α-cristobalite SiO2(101) with a single-silanol surface concentration of 4.9 × 10¹⁴ cm⁻², reaction O-H* + SiMe4 → O-SiMe3* + CH4 (first ligand exchange), cell area 1.63 nm² | transition-state theory on HSE06-D3(BJ)//r2SCAN+rVV10 with a CCSD(T) cluster correction (remark: r2SCAN+rVV10 missed its lab check on barriers) | base-10 log of the elementary-step rate constant, in s⁻¹, from the adsorbed initial state at 300 °C -6.2 | base-10 log of the elementary-step rate constant, in s⁻¹, from the adsorbed initial state at 400 °C -3.7
reaction Al(CH3)2Cl* → Al(CH3)Cl* + CH3* on Al/Ni-terminated NiAl(110) precovered with 2.4 dmap per nm², 1.64 nm² cell, dmap: 1-dimethylamino-2-propoxide | RPBE//rev-vdW-DF2 (remark: the layer has a lower arrangement that the search missed; the barrier may be too high, as the path starts above the reactants' lowest state; the layer rearranges into a higher form than its reference, and a lower one may exist; any barrier to entering the layer is left out) | apparent activation energy relative to the gas-phase reactant 0.67 eV
interstitial O near the a-HfO2/a-InGaZnO4 interface, 6.9 Å into amorphous InGaZnO4 from interface 2, bonded to 1 In + 1 O + 1 Zn at charge 0 and to 1 Ga + 3 Zn at charge -2 | TASK (remark: one site in one model; includes a wider rearrangement of the stack; the defect moves or rebonds away from this site; not converged with the cell's size; its depth differs with its charge; the same calculation in HSE06 missed its lab check) | effective correlation energy U for defect charge q = -1 -1.23 eV
Ru2Al3 [I4/mmm, tetragonal], isolated [110] nanowire with a diameter of 0.44 nm, made, Al3Ru2 per period, 5 atoms in total | RPBE on rescaled r2SCAN geometries (remark: not checked against measurements) | energy per atom relative to the bulk crystal at 0 K 1.682 eV per atom | excess energy per unit nominal surface area at 0 K 2.16 J/m^2
rutile-structured TiO2 with Ti-site co-substitution of 1 Y and 1 V per 16-f.u. supercell, most stable configuration found, cell and ions fully relaxed, P1 symmetry, ideal rutile axes (a ≤ b) | DFT-LDA (remark: not checked against measurements; the rutile cell can't hold a distortion that may lower it; the cell is polar, so this may be a frozen ferroelectric's response; undoped rutile TiO2 comes out much too soft; includes local shifts around the defects) | ionic contribution to the polarization based on formal charges 5.5 μC/cm²
(0001) surface of β-Si3N4 bearing 6.0 NH2 and 6.0 NH per square nanometer, band of the rock of NH2 bonded to Si (the higher in wavenumber of 2 such; 4 modes per cell) at the reacting site after the step N-MoF5* + N2H4 → N-MoF4(NHNH2)* + HF (earlier: MoF6 binds at N-H and loses F as HF; one surface proton had also moved), 1.5 nm² surface cell | DFT (PBEsol) (remark: such values missed their lab check in r2SCAN+rVV10; the product may have lower forms) | intensity-weighted average harmonic wavenumber 889 cm⁻¹
SiO2/Ge(001) interface, added P atom (bonded to 1 O at 1.61 Å and 2 Ge at 2.39 to 2.40 Å; 0.6 Å into the Ge from the interface) at a Ge dangling bond (backed by two Ge and one O) with P in place of the Ge (charge 0; 0.6 Å into the Ge from the interface) in a stack | hybrid DFT (HSE06) (remark: one small model of the interface) | P IAO charge (ground state) 0.48 e
reaction of NH2OH, via its O atom, with the WO3 cluster model WO2(OH)-OWO2OH that breaks the W–O bond in aqueous solution, 3 added explicit waters, c(etchant) = 1 mol/L, via initial addition of the new group to the metal | ωB97M-V/SMD//B3LYP-D4 (remark: this method missed its lab check; includes the metal's uptake of water; the metal may hold too few waters; forms with a further bridge, which can be much lower, were left out) | electronic complexation energy (reactant complex minus separated reactants) -142.3 kJ/mol | electronic energy of the intermediate (bond intact, new non-water ligand on the metal) relative to separated reactants -154.1 kJ/mol | Eel(TS2, W–O cleavage) − Eel(separated reactants) -109.9 kJ/mol | electronic energy of the product complex relative to the isolated reactants -109.8 kJ/mol